DFT results

Q: What does r²SCAN+rVV10 give for Mo(110) (Im-3m) grown on AlGaN2(010) (Pmc21) [wurtzite (10-10)], coincidence cell 3 (remark: this method failed a lab check: work of separation)?
A: The work of separation is 3.21 J/m².

Task: estimate the r²SCAN+rVV10 result for LuMg(110) (Pm-3m) grown on MgO(100) (Fm-3m), coincidence cell 2 (remark: this method failed a lab check: work of separation).
Answer: work of separation 0.894 J/m²